single Pt adatom on a MoSe2 monolayer by transition-state theory on HSE06//r2SCAN+rVV10 with r2SCAN+rVV10's prefactor (remark: the same calculation in r2SCAN+rVV10 missed its lab check on barriers) → single-path hopping rate in the most favorable direction at 25 °C 87 s⁻¹, single-path hopping rate in the most favorable direction at 100 °C 13000 s⁻¹, single-path hopping rate in the most favorable direction at 250 °C 3.6e+06 s⁻¹, single-path hopping rate in the most favorable direction at 400 °C 8.4e+07 s⁻¹
Ga adatom on θ-TaN(0001) with 1 ML NH at the next N sites by transition-state theory on rev-vdW-DF2 (remark: the same calculation in r2SCAN+rVV10 missed its lab check on barriers; an idealized termination) → single-path hopping rate in the most favorable direction at 25 °C 2.2e+10 s⁻¹, single-path hopping rate in the most favorable direction at 100 °C 5.8e+10 s⁻¹
one Ta atom adsorbed on clean p(2×2)-reconstructed Ge(100) with asymmetric dimers by transition-state theory on rev-vdW-DF2 with r2SCAN+rVV10's prefactor (remark: the same calculation in r2SCAN+rVV10 missed its lab check on barriers; it lies within the top layers, so is no ordinary adatom) → single-path hopping rate in the most favorable direction at 25 °C 3.5e-28 s⁻¹, single-path hopping rate in the most favorable direction at 100 °C 4.3e-20 s⁻¹, single-path hopping rate in the most favorable direction at 250 °C 7e-11 s⁻¹, single-path hopping rate in the most favorable direction at 400 °C 9e-06 s⁻¹
isolated Pt adatom on clean m-HfO2(-111) by transition-state theory on rev-vdW-DF2 with r2SCAN+rVV10's prefactor (remark: the same calculation in r2SCAN+rVV10 missed its lab check on barriers; the adatom is metastable, as it's lower once it enters or rearranges the surface) → single-path hopping rate in the most favorable direction at 25 °C 2.6 s⁻¹, single-path hopping rate in the most favorable direction at 100 °C 830 s⁻¹, single-path hopping rate in the most favorable direction at 250 °C 590000 s⁻¹, single-path hopping rate in the most favorable direction at 400 °C 2.3e+07 s⁻¹
adsorbed Zn monomer on fully Cl-capped Si(111) (one Cl per topmost Si) by transition-state theory on r2SCAN+rVV10 (remark: this method missed its lab check on barriers; a barrier under about 0.01 eV isn't resolved; the prefactor is assumed, and may be tenfold off; only a scale, as the barrier is under 3 kT) → single-path hopping rate in the most favorable direction at 25 °C 4.4e+12 s⁻¹, single-path hopping rate in the most favorable direction at 100 °C 5.9e+12 s⁻¹, single-path hopping rate in the most favorable direction at 250 °C 8.9e+12 s⁻¹, single-path hopping rate in the most favorable direction at 400 °C 1.2e+13 s⁻¹
a single Al adatom on graphene under 3% of biaxial tension by transition-state theory on rev-vdW-DF2 with r2SCAN+rVV10's prefactor (remark: the same calculation in r2SCAN+rVV10 missed its lab check on barriers; only a scale, as the barrier is under 3 kT) → single-path hopping rate in the most favorable direction at 100 °C 1e+11 s⁻¹, single-path hopping rate in the most favorable direction at 250 °C 2.4e+11 s⁻¹, single-path hopping rate in the most favorable direction at 400 °C 3.9e+11 s⁻¹
one adsorbed Y atom on an Ru(10-10) substrate by transition-state theory on PBEsol (remark: the same calculation in r2SCAN+rVV10 missed its lab check on barriers) → single-path hopping rate in the most favorable direction at 25 °C 1.2e+10 s⁻¹, single-path hopping rate in the most favorable direction at 100 °C 2.9e+10 s⁻¹
a single Ag adatom on bare ZrN(100) by transition-state theory on RPBE with r2SCAN+rVV10's prefactor (remark: the same calculation in r2SCAN+rVV10 missed its lab check on barriers; the program warned about an electronic state; only a scale, as the barrier is under 3 kT) → single-path hopping rate in the most favorable direction at 25 °C 8.1e+11 s⁻¹, single-path hopping rate in the most favorable direction at 100 °C 9.2e+11 s⁻¹, single-path hopping rate in the most favorable direction at 250 °C 1.1e+12 s⁻¹, single-path hopping rate in the most favorable direction at 400 °C 1.1e+12 s⁻¹
single Ir adatom on monolayer h-BN under 3% of biaxial tension by transition-state theory on PBEsol (remark: the same calculation in r2SCAN+rVV10 missed its lab check on barriers; functionals disagree on its spin; the prefactor is assumed, and may be tenfold off) → single-path hopping rate in the most favorable direction at 25 °C 4.7e+07 s⁻¹, single-path hopping rate in the most favorable direction at 100 °C 6.3e+08 s⁻¹, single-path hopping rate in the most favorable direction at 250 °C 1.3e+10 s⁻¹, single-path hopping rate in the most favorable direction at 400 °C 7.6e+10 s⁻¹
one adsorbed Ga atom on an Cu(111) substrate by transition-state theory on r2SCAN+rVV10 (remark: this method missed its lab check on barriers; only a scale, as the barrier is under 3 kT) → single-path hopping rate in the most favorable direction at 25 °C 1.7e+11 s⁻¹, single-path hopping rate in the most favorable direction at 100 °C 2.7e+11 s⁻¹, single-path hopping rate in the most favorable direction at 250 °C 4.3e+11 s⁻¹, single-path hopping rate in the most favorable direction at 400 °C 5.6e+11 s⁻¹
single Mn adatom on the bare wurtzite ZnO(10-10) surface by transition-state theory on HSE06//r2SCAN+rVV10 with r2SCAN+rVV10's prefactor (remark: the same calculation in r2SCAN+rVV10 missed its lab check on barriers; the adatom is metastable, as it's lower once it enters or rearranges the surface) → single-path hopping rate in the most favorable direction at 25 °C 2e+11 s⁻¹
a single W adatom on W(110) with Cr in a quarter of its top layer by transition-state theory on PBEsol (remark: not checked against measurements; the added element's arrangement is assumed) → single-path hopping rate in the most favorable direction at 25 °C 8e-15 s⁻¹, single-path hopping rate in the most favorable direction at 100 °C 1.6e-09 s⁻¹, single-path hopping rate in the most favorable direction at 250 °C 0.0017 s⁻¹, single-path hopping rate in the most favorable direction at 400 °C 3.8 s⁻¹
single F adatom on clean NiAl(110) by transition-state theory on RPBE with r2SCAN+rVV10's prefactor (remark: the same calculation in r2SCAN+rVV10 missed its lab check on barriers) → single-path hopping rate in the most favorable direction at 25 °C 3.1e+09 s⁻¹, single-path hopping rate in the most favorable direction at 100 °C 1.2e+10 s⁻¹, single-path hopping rate in the most favorable direction at 250 °C 5.4e+10 s⁻¹
one adsorbed Ir atom on an Zr(0001) substrate by transition-state theory on PBEsol (remark: the same calculation in r2SCAN+rVV10 missed its lab check on barriers; the adatom is metastable, as it's lower once it enters or rearranges the surface) → single-path hopping rate in the most favorable direction at 25 °C 49000 s⁻¹, single-path hopping rate in the most favorable direction at 100 °C 1.7e+06 s⁻¹, single-path hopping rate in the most favorable direction at 250 °C 1e+08 s⁻¹, single-path hopping rate in the most favorable direction at 400 °C 9.7e+08 s⁻¹
a single Ta adatom on Pt(111) under 1.5% of biaxial compression by transition-state theory on r2SCAN+rVV10 (remark: not checked against measurements; the program warned about an electronic state) → single-path hopping rate in the most favorable direction at 25 °C 8.4e+09 s⁻¹, single-path hopping rate in the most favorable direction at 100 °C 2.8e+10 s⁻¹, single-path hopping rate in the most favorable direction at 250 °C 1.1e+11 s⁻¹
one adsorbed Zr atom on an Zn(0001) substrate by transition-state theory on r2SCAN+rVV10 (remark: this method missed its lab check on barriers; the prefactor is assumed, and may be tenfold off) → single-path hopping rate in the most favorable direction at 25 °C 0.0093 s⁻¹, single-path hopping rate in the most favorable direction at 100 °C 11 s⁻¹, single-path hopping rate in the most favorable direction at 250 °C 39000 s⁻¹, single-path hopping rate in the most favorable direction at 400 °C 3.8e+06 s⁻¹
one adsorbed Cl atom on an Hf(0001) substrate by transition-state theory on r2SCAN+rVV10 with PBEsol's prefactor (remark: this method missed its lab check on barriers; the program warned about an electronic state; the slab's magnetism may be an artefact) → single-path hopping rate in the most favorable direction at 25 °C 2.8e+07 s⁻¹, single-path hopping rate in the most favorable direction at 100 °C 2.8e+08 s⁻¹, single-path hopping rate in the most favorable direction at 250 °C 3.9e+09 s⁻¹, single-path hopping rate in the most favorable direction at 400 °C 1.7e+10 s⁻¹
single Ag adatom on fully H-passivated 4H-SiC(0001), one H on every outermost Si atom by transition-state theory on rev-vdW-DF2 with r2SCAN+rVV10's prefactor (remark: the same calculation in r2SCAN+rVV10 missed its lab check on barriers; only a scale, as the barrier is under 3 kT) → single-path hopping rate in the most favorable direction at 25 °C 4.3e+11 s⁻¹, single-path hopping rate in the most favorable direction at 100 °C 4.4e+11 s⁻¹, single-path hopping rate in the most favorable direction at 250 °C 4.5e+11 s⁻¹, single-path hopping rate in the most favorable direction at 400 °C 4.5e+11 s⁻¹
isolated Al adatom on Au(111) under 3% biaxial tensile strain by transition-state theory on RPBE with r2SCAN+rVV10's prefactor (remark: not checked against measurements; the search for paths was incomplete; the adatom is metastable, as it's lower once it enters or rearranges the surface; a saddle lies slightly off the traced path) → single-path hopping rate in the most favorable direction at 25 °C 2.3e+10 s⁻¹, single-path hopping rate in the most favorable direction at 100 °C 7e+10 s⁻¹, single-path hopping rate in the most favorable direction at 250 °C 2.5e+11 s⁻¹
isolated Rh adatom on Rh(111) carrying one N atom per four surface atoms by transition-state theory on RPBE (remark: not checked against measurements; the added element's arrangement is assumed; the prefactor is assumed, and may be tenfold off) → single-path hopping rate in the most favorable direction at 25 °C 3.2 s⁻¹, single-path hopping rate in the most favorable direction at 100 °C 1200 s⁻¹, single-path hopping rate in the most favorable direction at 250 °C 1.1e+06 s⁻¹, single-path hopping rate in the most favorable direction at 400 °C 5.1e+07 s⁻¹